First-principles data

Task: estimate the DFT-r2SCAN result for MgPoF6 in R-3.
Answer: crystallographic density Dx 4.87 g cm⁻³ and E_coh per atom 4.02 eV/atom